We ran HSE06 on a Hf_{Ti} center in BNi2Rh4Ti2 in I4/mmm, tetragonal (1 out of 8) and found that its N(E) within ~0.4 eV of EF is 0.444 states/eV per atom.

We ran r2SCAN+SOC on a Ge_{C} center in CSi11 in P3m1, trigonal (1 out of 4) and found that its N(E) within ~0.4 eV of EF is 0.070 states/eV per atom.

When a neutral N interstitial in V2AlN in R-3m (28-atom cell) is calculated with HSEsol, the N(E) within ~0.4 eV of EF is 0.516 states/eV per atom.

When a neutral Ti vacancy (4-fold site) in Ti4GaC2 in Cmcm (42-atom cell) is calculated with PBEsol, the N(E) within ~0.4 eV of EF is 0.566 states/eV per atom.

When IrMo3RuW3 in R3, rhombohedral is calculated with LDA, the N(E) within ~0.4 eV of EF is 1.028 states/eV per atom.

When InSnBi in P3m1 is calculated with HSE06, the N(E) within ~0.4 eV of EF is 0.475 states/eV per atom.

We ran MS-PBEl on a neutral V_{Ir} center (site 3 of 3) in Hf2Ir5Pt in Pbam, orthorhombic (simulation box of 32 atoms) and found that its N(E) within ~0.4 eV of EF is 0.656 states/eV per atom.

When CoIn5 in I4/mcm, tetragonal is calculated with rMS-RPBEl, the N(E) within ~0.4 eV of EF is 0.465 states/eV per atom.